As2 Ca1 Cu2 in I4/mmm
functional: r2SCAN+rVV10
formation energy: -0.56 eV/atom

Y2Co17 in R-3m
functional: DFT (PBE)
formation energy: -0.10 eV/atom